DFT results

| Compound | Symmetry | System | Theory | Remark | Result | experiment |
|---|---|---|---|---|---|---|
| Tb2OCl3 | C2/m | - | r2SCAN+rVV10 | - | formation energy -3.0 eV/atom | - |
| NaCl-type SrO | - | - | r2SCAN0, of the electrons alone, at long wavelengths | - | birefringence 0.000; refractive index 1.796 | refractive index 1.871 (at 589 nm) |
| Bi2OSe2 | P4/nmm | - | DFT-HSE06 | - | calculated least direct gap 1.11 eV | - |
| KScMo2O8 | P-3m1 | - | r2SCAN+rVV10 | - | calculated band gap 4.1 eV | - |
| NaGeSbO5(22-1) slab | C2/c | - | r2SCAN+rVV10 | - | surface energy 1.7 J/m2 | - |
| Hg2SeS | P-4m2 | - | G0W0 from r2SCAN | - | lifetime of electrons at 2 eV by G0W0 29.6 fs; inelastic mean free path of electrons at 2 eV by G0W0 19.0 nm; inelastic mean free path of electrons at 5 eV by G0W0 6.6 nm; lifetime of holes at 2 eV by G0W0 13.7 fs; inelastic mean free path of holes at 2 eV by G0W0 6.3 nm | - |
| BaCaTi2O6 | Amm2 | - | DFT-HSE06 | without LO-TO splitting | highest zone-center phonon frequency 831 cm-1 | - |
| SrMg5Bi4 | P-3m1 | - | r2SCAN+rVV10 | - | free path beyond which half of the heat is carried at 300 K by the Boltzmann equation in r2SCAN 11.0 nm; share of the heat-carrying phonons' scattering that is by four-phonon collisions at 300 K by the Boltzmann equation in r2SCAN 14.4 % | - |
| Ti4ON | P2/m | (001) surface | DFT-r2SCAN | - | work function 4.4 eV | - |
| HgZnSi2As4 | I-4 | - | DFT-HSE06 | - | calculated least direct gap 1.51 eV | - |
| Ti3Nb2Mo(10-1) slab | P21/m | - | DFT-r2SCAN | - | work function 4.5 eV | - |
| Zn2SnS4 | I-42m | (101) surface | DFT-r2SCAN | - | ionization energy 6.6 eV | - |
| TlLaI | R-3m | - | HSE06+D3 | - | volume 35 Å³/atom | - |
| Ti5Nb3 | P4/mmm | - | DFT-r2SCAN | - | net magnetic moment 0.0 μB/atom | - |
| YIr2Si2 | I4/mmm | - | DFT-r2SCAN | - | depth of absorption at 30.4 nm by TDDFT 14.3 nm; depth of absorption at 58.4 nm by TDDFT 11.9 nm; reflectance at 30.4 nm by TDDFT 2.28 %; reflectance at 58.4 nm by TDDFT 14.3 % | - |
| Ge2Te3 | R-3m | temperature: 300 | Boltzmann equation in r2SCAN+rVV10 | relaxed again to a c axis 10% longer than its try's | mean width of the phonons, as a share of their frequency, in r2SCAN with dispersion forces at 300 K 3.1 %; share of the lattice thermal conductivity that is tunnelling between modes at 300 K by the Boltzmann equation in r2SCAN 7.00 % | - |